First-principles data

Calculations on an O atom (bonded to 3 Ga; 3.08 Å from the defect) at an O vacancy holding one H (charge -1; as H on metal; the missing O was bonded to 3 In and 1 Ga; nearest metals Ga at 1.5 Å, In at 2.4 Å, In at 2.4 Å, In at 2.5 Å and Ga at 3.6 Å) in amorphous ternary oxide containing indium and gallium in a mole ratio of 1 to 1 with LAK on r2SCAN geometries (remark: such values missed their lab check; a learned potential made the glass; it may ionize in a larger cell; metals trap two of the electrons, and in HSE06 such forms are almost never as stable as charge +1) yield a quadrupole coupling C_Q of ¹⁷O of 6.61 MHz.
With HSE06 on r2SCAN geometries, we obtain for an O atom (bonded to 3 Ga; 2.30 Å from the defect) at interstitial H (charge +1; as a hydroxyl; nearest metals Ga at 2.3 Å, Ga at 2.3 Å, Ga at 2.5 Å, Ga at 3.3 Å and Ga at 3.3 Å) in amorphous Ga-Zn oxide (Ga:Zn = 5:1) (remark: such values missed their lab check; a learned potential made the glass) a quadrupole coupling C_Q of ¹⁷O of 5.28 MHz.